Compound  Space group  Theory  Result
cubic LaRa2AsO6  Fm-3m, no. 225  PBEsol, harmonic  lowest zone-centre optic phonon wavenumber calculated with PBEsol (negative when imaginary) 87 1/cm; ω_max(Γ) (PBEsol, no NAC) 691 1/cm; PBEsol frequency of the softest cell-doubling mode (negative values denote imaginary modes) 66 1/cm; GGA-PBEsol frequency of the leading phonon instability (negative, 0 if absent) 0 1/cm; upper edge of the PBEsol phonon spectrum 691 1/cm; PBEsol mean phonon frequency ⟨ω⟩ 285 1/cm
cementite-type Pd3P  -  PBEsol, harmonic  lowest zone-centre optic phonon wavenumber calculated with PBEsol (negative when imaginary) 30 1/cm; ω_max(Γ) (PBEsol, no NAC) 418 1/cm; PBEsol frequency of the softest cell-doubling mode (negative values denote imaginary modes) 34 1/cm; GGA-PBEsol frequency of the leading phonon instability (negative, 0 if absent) 0 1/cm; upper edge of the PBEsol phonon spectrum 418 1/cm; PBEsol mean phonon frequency ⟨ω⟩ 174 1/cm
orthorhombic TaLa2N3  Immm, no. 71  PBEsol, harmonic  lowest zone-centre optic phonon wavenumber calculated with PBEsol (negative when imaginary) 102 1/cm; ω_max(Γ) (PBEsol, no NAC) 627 1/cm; PBEsol frequency of the softest cell-doubling mode (negative values denote imaginary modes) -56 1/cm; GGA-PBEsol frequency of the leading phonon instability (negative, 0 if absent) -57 1/cm; upper edge of the PBEsol phonon spectrum 828 1/cm